Simulation summary

- Ca1 La1 Pb2 Pd2 [P-3m1]: MACE-MPA-0 (machine-learned potential) elastic constant C44 22.52 GPa, Poisson's ratio (Hill average) 0.337, longitudinal speed of sound in a polycrystal 2.960 km/s, transverse speed of sound in a polycrystal 1.467 km/s, elastic Debye temperature 167.7 K
- RuNiCu3Al5 [P4mm]: MACE-MPA-0 (machine-learned potential) elastic constant C44 86.51 GPa, Poisson's ratio (Hill average) 0.307, longitudinal speed of sound in a polycrystal 6.132 km/s, transverse speed of sound in a polycrystal 3.238 km/s, elastic Debye temperature 458.1 K
- Cd2 Pb3 Te5 [R-3m]: PET-OMat-S (machine-learned potential) elastic constant C44 19.20 GPa, Poisson's ratio (Hill average) 0.325, longitudinal speed of sound in a polycrystal 2.806 km/s, transverse speed of sound in a polycrystal 1.430 km/s, elastic Debye temperature 149.1 K
- Co5 Ti1 [F-43m], same cell size and shape as HfCo<sub>5</sub>: GGA-PBEsol (remark: doubtful) elastic constant C44 95.47 GPa, largest spin moment on one atom 1.706 μB, Poisson's ratio (Hill average) 0.287, longitudinal speed of sound in a polycrystal 5.969 km/s, transverse speed of sound in a polycrystal 3.262 km/s, elastic Debye temperature 473.1 K